monoclinic ZrO2 in P21/c, Fe on Zr's site, charge 0, spin 2, about C1 symmetry, nucleus: O with 1 Fe at 1.88 Å and 2 Zr at 2.10 Å, 1.88 Å from the atom with the most spin by r2SCAN on HSE06 geometries (remark: the ground state is unsure) -> electric quadrupole interaction constant eQV_zz/h of O-17 -5.08 MHz, net unpaired spin inside the atomic Voronoi polyhedron 0.021 electrons
OZn, pair made of Cu at the Zn position and a Zn vacancy defect, charge 0, spin 3/2, about C1 symmetry, nucleus: O with 1 Cu at 1.94 Å and 3 Zn at 1.94 to 2.01 Å, 1.94 Å from the atom with the most spin by DD-PBE0 on HSE06 geometries (remark: sensitive to the k-mesh; the sign means little, as η is near 1) -> electric quadrupole interaction constant eQV_zz/h of O-17 0.96 MHz